Computed values

Task: estimate the LDA result for B3-type AlN with cation-site occupancies of 16.7% Be and 16.7% Zr (stress-free, Al32Be8Zr8N48 SQS supercell, one configuration) (remark: not checked against measurements; sensitive to the k-mesh or electronic state).
Answer: energy relative to the wurtzite phase 61.5 meV per formula unit

Task: estimate the HSE06 on r2SCAN geometries result for a Zn atom (bonded to 4 O; 3.45 Å from the defect) at an O vacancy (charge 0; the missing O was bonded to 1 In, 1 Ga and 1 Zn; nearest metals Ga at 1.4 Å, Zn at 1.6 Å, In at 2.1 Å, Zn at 3.3 Å and Zn at 3.4 Å) in amorphous In-Ga-Zn oxide (In:Ga:Zn = 5:1:3) (remark: such values missed their lab check; a learned potential made the glass).
Answer: quadrupole coupling C_Q of ⁶⁷Zn -21.2 MHz